DFT results

formula	space group	case	functional	remark	quadrupole coupling eQVzz/h of ⁵¹V [MHz]
4H-silicon carbide	-	substitutional aluminum impurity at the silicon site next to a substitutional vanadium impurity at the silicon site, 4H polytype, charge -1, spin 1/2, on the hexagonal site of Si and the quasi-cubic site of Si, about Cs symmetry, nucleus: V with 4 C at 1.92 to 1.98 Å, part of the defect and with the most spin	PBEsol on HSE06 geometries	not checked against measurements	-4.73
tetragonal SrTiO3	I4/mcm	vanadium (V, which isn't a vacancy) on Ti's site, charge -1, spin 1, about C1 symmetry, nucleus: V with 6 O at 1.96 to 2.03 Å, part of the defect and with the most spin	r2SCAN on HSE06 geometries	not checked against measurements; some of the distortion may be the host's own	6.40